Simulation summary

| formula | symmetry | case | theory | result | experimental value |
|---|---|---|---|---|---|
| AlB2-type scandium diboride | - | -1.5% uniaxial strain parallel to [1-100] | MACE-MPA-0 (machine-learned potential) | lowest zone-center optical phonon frequency (negative if imaginary) 371.8 cm^-1 | - |
| tetragonal HfZr2TiO8 | No. 121 | (110) plane strained biaxially by -3% | r²SCAN | lowest zone-center optical phonon frequency (negative if imaginary) 69.12 cm^-1 | - |
| CaCNSb | R3m | at 1.5 GPa | PBEsol | lowest zone-center optical phonon frequency (negative if imaginary) 67.48 cm^-1 | - |
| monoclinic Sb4S4BrI3 | No. 6 | - | PET-OMat-S+D3(BJ) (machine-learned potential) | lowest zone-center optical phonon frequency (negative if imaginary) 30.82 cm^-1 | - |
| cubic indium nitride | - | (001) plane strained biaxially by -3% | PBE+D3(BJ) | lowest zone-center optical phonon frequency (negative if imaginary) 453.9 cm^-1 | - |
| tetragonal PbGeHf2O6 | No. 123 | - | SevenNet-l3i5 (machine-learned potential) | lowest zone-center optical phonon frequency (negative if imaginary) -213.6 cm^-1 | - |
| CoPt3Ge2Si2 | Pm | - | MACE-MPA-0 (machine-learned potential) | lowest zone-center optical phonon frequency (negative if imaginary) 53.70 cm^-1 | - |
| tin monoxide | - | 2D sheet, under an in-plane biaxial strain of +4% | PBEsol | lowest zone-center optical phonon frequency (negative if imaginary) 102.8 cm^-1 | - |
| alpha-strontium disilicide | - | - | PBEsol | lowest zone-center optical phonon frequency (negative if imaginary) 61.79 cm^-1 | - |
| tetragonal barium titanate | - | (100) biaxial strain, ε_∥ = +1%, ε_⊥ = 0 | r²SCAN | lowest zone-center optical phonon frequency (negative if imaginary) -181.6 cm^-1; orientationally averaged electronic relative permittivity ε_r,∞ 5.376; zero-frequency electronic refractive index (directional average) 2.318 | unstrained BaTiO3 (P4mm): electronic permittivity 5.76 (approximate, square of visible refractive index 2.4); unstrained BaTiO3 (perovskite, P4mm): refractive index 2.4 |
| cubic Ca2SnZrO6 | No. 225 | at a pressure of 20 GPa | PET-MAD-S 1.6+D3(BJ) (machine-learned potential) | lowest zone-center optical phonon frequency (negative if imaginary) -288.4 cm^-1 | - |
| strontiofluorite (strontium fluoride) | - | - | AM05 | lowest zone-center optical phonon frequency (negative if imaginary) 204.1 cm^-1; orientationally averaged electronic relative permittivity ε_r,∞ 2.245; zero-frequency electronic refractive index (directional average) 1.498; optical birefringence (extraordinary minus ordinary) 0.000 | electronic permittivity 2.07 (fluorite), refractive index 1.459 (at 300 nm) |
| hexagonal TaSi | No. 194 | - | MACE-MPA-0 (machine-learned potential) | lowest zone-center optical phonon frequency (negative if imaginary) 32.68 cm^-1 | - |
| scandium(III) telluride | - | 2D sheet | r²SCAN | lowest zone-center optical phonon frequency (negative if imaginary) 46.39 cm^-1 | - |
| tetragonal Ba2TiTaO6 | No. 123 | - | PET-OMat-S (machine-learned potential) | lowest zone-center optical phonon frequency (negative if imaginary) 98.10 cm^-1 | - |
| orthorhombic Au2SiPSb | No. 38 | - | SevenNet-0 (machine-learned potential) | lowest zone-center optical phonon frequency (negative if imaginary) -33.06 cm^-1 | - |
| fluorite CdF2 | Fm-3m | -3.6% biaxial strain in the (001) plane | r2SCAN+D4 | lowest zone-center optical phonon frequency (negative if imaginary) 248.5 cm^-1; orientationally averaged electronic relative permittivity ε_r,∞ 2.662; zero-frequency electronic refractive index (directional average) 1.632; optical birefringence (extraordinary minus ordinary) 0.028 | unstrained CdF2 (Fm-3m): refractive index 1.56 (at 589 nm, 298 K); unstrained CdF2 (fluorite, Fm-3m): electronic permittivity 2.4 |
| trigonal ZrTa2C3 | No. 164 | +0.8% uniaxial strain parallel to [0001] | r²SCAN | lowest zone-center optical phonon frequency (negative if imaginary) 93.64 cm^-1 | - |
| R8 Si | R-3 | +2% biaxial strain in the (0001) plane, other dimensions held | PET-MAD-S 1.6 (machine-learned potential) | lowest zone-center optical phonon frequency (negative if imaginary) 151.6 cm^-1 | - |
| carbon | - | 2D sheet, uniaxial strain of +1.5% parallel to the shortest primitive vector | GFN1-xTB (tight binding) | lowest zone-center optical phonon frequency (negative if imaginary) 773.5 cm^-1 | - |
| cubic NaAg3S2 | No. 227 | - | LDA | lowest zone-center optical phonon frequency (negative if imaginary) -27.30 cm^-1; optical birefringence (extraordinary minus ordinary) 0.000 | - |
| orthorhombic zinc germanium nitride | No. 46 | - | PET-MAD-S 1.6 (machine-learned potential) | lowest zone-center optical phonon frequency (negative if imaginary) -185.3 cm^-1 | - |
| Cu2ZnHfS4 | I-4 | - | PET-OMAD-S (machine-learned potential) | lowest zone-center optical phonon frequency (negative if imaginary) 67.09 cm^-1 | - |
| MoTe2 | - | sheet, -0.5% biaxial strain in its plane | Stillinger-Weber (force field) | lowest zone-center optical phonon frequency (negative if imaginary) 116.7 cm^-1 | - |
| TiOS | P3m1 | - | rev-vdW-DF2 | lowest zone-center optical phonon frequency (negative if imaginary) 217.8 cm^-1 | - |
| tetragonal hafnium titanate | No. 119 | +2% uniaxial strain parallel to [001] | RPBE | lowest zone-center optical phonon frequency (negative if imaginary) -167.0 cm^-1 | - |
| CdHgZn2Te4 | Cm | - | Stillinger-Weber (force field) | lowest zone-center optical phonon frequency (negative if imaginary) 47.72 cm^-1 | - |
| rhombohedral molybdenum disulfide | - | (0001) plane strained biaxially by -0.75% | LDA | lowest zone-center optical phonon frequency (negative if imaginary) 293.9 cm^-1 | - |
| BaSrGe2O6 | P4/mmm | - | rigid-ion Morse (force field) | lowest zone-center optical phonon frequency (negative if imaginary) 134.2 cm^-1 | - |
| rhombohedral Ga2ScAlO6 | No. 148 | - | PBEsol | lowest zone-center optical phonon frequency (negative if imaginary) 138.6 cm^-1; orientationally averaged electronic relative permittivity ε_r,∞ 4.105; zero-frequency electronic refractive index (directional average) 2.026; optical birefringence (extraordinary minus ordinary) -0.195 | - |
| rhombohedral Nb3Ru8Al | No. 160 | - | SevenNet-0 (machine-learned potential) | lowest zone-center optical phonon frequency (negative if imaginary) -75.09 cm^-1 | - |
| SnSeTe | - | 2D sheet | PBE | lowest zone-center optical phonon frequency (negative if imaginary) -62.52 cm^-1 | - |